Q: What does GLLB-SC give for TiSi3O8 (space group P3m1) (+4.5% biaxial strain in the (10-10) plane, other dimensions held) (remark: doubtful)?
A: The electron effective mass is 7.67 m_e.

Q: What does PBE give for ordered Na0.5K0.5HS (space group Pccm) (constrained to the NaAgH2S2 lattice)?
A: The electron effective mass is 0.45 m_e.

Task: estimate the r2SCAN result for NiBi2HfO6 (space group R3).
Answer: electron effective mass 0.78 m_e

Task: estimate the r2SCAN result for KAgO (space group I4/mmm).
Answer: electron effective mass 0.62 m_e

Q: What does PW91 give for Cs2HfCl3I3 (space group R3m) (remark: doubtful)?
A: The electron effective mass is 2.08 m_e.

Q: What does r2SCAN give for BaTiO3 (space group I4/m) (-1% biaxial strain in the (001) plane)?
A: The electron effective mass is 4.61 m_e.
As measured, BaTiO3 (P4mm) has an electron mass of 6.5 m_e (n-type).

Q: What does r2SCAN give for GaB4N5 (space group R3m) (+2% biaxial strain in (10-10), no Poisson relaxation) (remark: doubtful)?
A: The electron effective mass is 0.50 m_e.

Q: What does LDA give for Ga4Al2SbPAs4 (space group C2) (ε_biax = -1% in the (001) plane)?
A: The electron effective mass is 0.05 m_e.

Q: What does LDA give for BaCl2 (space group Pnma) (-2.25% biaxial strain in the (100) plane)?
A: The electron effective mass is 0.66 m_e.

Q: What does LDA give for ordered Ga1.5Al1.5Sb1.5As0.5Bi (space group Cm) (external pressure of 6 GPa) (remark: doubtful)?
A: The electron effective mass is 0.17 m_e.

Q: What does r2SCAN give for KAuS (space group Cmcm)?
A: The electron effective mass is 0.48 m_e.

Q: What does LDA give for Ga3Al2P5 (space group R3m)?
A: The electron effective mass is 0.35 m_e.

Q: What does PBE give for ordered AlP0.25As0.75 (space group Pmm2) (-2.4% biaxial strain in (001), no Poisson relaxation)?
A: The electron effective mass is 0.35 m_e.

Q: What does PBE+D3(BJ) give for Sn2ZrS6 (space group P-3m1) (on the lattice of Sn2PtS6)?
A: The electron effective mass is 0.56 m_e.

Q: What does GLLB-SC give for ordered Sn0.25Si0.75O2 (space group C2/m)?
A: The electron effective mass is 0.43 m_e.

Task: estimate the LDA (VWN) result for CaMg2Bi2 (space group P-3m1).
Answer: electron effective mass 0.04 m_e

Task: estimate the PBEsol result for CaLa2ZrO6 (space group P2_1/c) (remark: doubtful).
Answer: electron effective mass 1.08 m_e

Task: estimate the LDA result for ordered W0.5Mo0.5Se0.5Te1.5 (space group P3m1) (ε_biax = +1% in the (0001) plane).
Answer: electron effective mass 0.80 m_e

Task: estimate the PBE result for cubic PbTiO3 (space group Pm-3m) (remark: doubtful).
Answer: electron effective mass 0.70 m_e

Q: What does PBEsol give for CsYHgSe3 (space group Cmcm) (ε_biax = +1% in the (001) plane)?
A: The electron effective mass is 0.21 m_e.

Task: estimate the LAK result for InGaAs2 (space group Pmn21) (on the lattice of InGaP2).
Answer: electron effective mass 0.09 m_e

Q: What does LDA give for SrPbHf2O6 (space group P4/mmm) (remark: doubtful)?
A: The electron effective mass is 0.84 m_e.

Q: What does PBEsol give for a sheet of YInSe2Cl2 (on the lattice of YInTe2Cl2)?
A: The electron effective mass is 0.51 m_e.

Task: estimate the r2SCAN result for ordered Rb1.5Li0.5O (space group Pn-3m).
Answer: electron effective mass 0.43 m_e

Q: What does RPBE give for ordered Ba0.5Sr0.5Nb2O6 (space group P2/m) (remark: doubtful)?
A: The electron effective mass is 4.59 m_e.

Task: estimate the PBEsol result for SrMgF4 (space group P4/mmm).
Answer: electron effective mass 0.51 m_e

Q: What does LAK give for ScTaO4 (space group P-4m2) (at 10 GPa) (remark: doubtful)?
A: The electron effective mass is 0.72 m_e.

Q: What does PBE+D3(BJ) give for Cd2ZnCl6 (space group P-3m1) (uniaxial strain ε = +4.5% along [11-20])?
A: The electron effective mass is 0.38 m_e.

Q: What does PBE give for h-BN (space group P63/mmc) (+2% biaxial strain in the (0001) plane)?
A: The electron effective mass is 0.51 m_e.

Q: What does PBE give for Cd2ZnTe3 (space group Imm2)?
A: The electron effective mass is 0.06 m_e.

Task: estimate the LDA result for ordered In0.25Ga0.75S (space group P3m1) (remark: doubtful).
Answer: electron effective mass 0.55 m_e

Task: estimate the PBEsol result for InLi3H8N4 (space group I-4).
Answer: electron effective mass 1.15 m_e